Calculated properties

Calculations on Co4Ni3Ga (I4/mmm) ((001) plane strained biaxially by +0.5%) with DFT (r2SCAN) yield a density of states within about 0.2 eV of the Fermi energy of 0.827 states/eV per atom, a spin polarization near EF of -64.96 % and a largest atomic spin magnetic moment of 1.828 μ_B.
Calculations on Fe3Co4Pt3 (P3m1) with DFT (r2SCAN) yield a crystallographic density Dx of 12.76 g/cm³, a ⟨dNN⟩ of 2.551 Å, a lattice constant a of 2.653 Å, a c-axis length of 21.10 Å and an average distance from the Pt site to its 12 nearest neighbors of 2.664 Å.
With BEEF-vdW, we obtain for AuGaSeTe (P-6m2) a density of states within about 0.2 eV of the Fermi energy of 0.395 states/eV per atom.
With DFT (r2SCAN), we obtain for Ba3ZrTi2O9 (Cmmm) (at 6 GPa) an atomic volume of 13.0 Å³/atom.